{"formula": "zirconium germanate (ZrGeO₄)", "sg": "I4₁/a", "case": "+4.5% [100]/[001] shear strain", "xc": "rigid-ion Morse (force field)", "strain energy [meV/atom]": 5.944, "τ [GPa]": 3.990}